DFT results

We ran ωB97X-D3(BJ) on the gas-phase oxidative addition RhCp(CO) + HF → RhHCpF(CO) and found that its net atomic charge of Rh in the product from Hirshfeld population analysis is 0.38 e.
When the gas-phase oxidative addition Rh(hfac)(CO)2 + CH4 → RhH(hfac)(CH3)(CO)2, hfac = 1,1,1,5,5,5-hexafluoropentane-2,4-dionate (hfac: hexafluoroacetylacetonate) is calculated with ωB97X-D3(BJ), the net atomic charge of Rh in the product from Hirshfeld population analysis is 0.38 e.
We ran ωB97X-D3(BJ) on the gas-phase reaction of Rh(C2H4)(acac) with PH3 to give RhH(C2H4)(acac)(PH2) (acac: acetylacetonate) (remark: the bond is only partly broken in the product) and found that its net atomic charge of Rh in the product from Hirshfeld population analysis is 0.29 e.